Calculations on the (111) surface plane of Ru₂HoB₂ (No. 70) with r2SCAN yield an electron work function of 3.53 eV. Calculations on the (201) surface plane of In₄Mg₇Pr₃ (No. 12) with r²SCAN+rVV10 yield an electron work function of 3.27 eV. Calculations on the (010) surface plane of In₂AgY (No. 63) with r2SCAN yield an electron work function of 4.17 eV. With r2SCAN, we obtain for the (10-13) surface of ZrTi2N (P63/mmc) an electron work function of 3.95 eV. With r2SCAN, we obtain for the (111) surface of V4Si2C (Pbam) an electron work function of 3.88 eV. With r²SCAN+rVV10, we obtain for the (112) surface of Nb6MoRu (I4/mmm) an electron work function of 3.86 eV. With r2SCAN, we obtain for the (021) surface plane of U₃CeO₈ (No. 65) an electron work function of 3.70 eV. Calculations on the (112̄0) surface plane of BiSn₂Ga (No. 160) with r2SCAN yield an electron work function of 4.32 eV.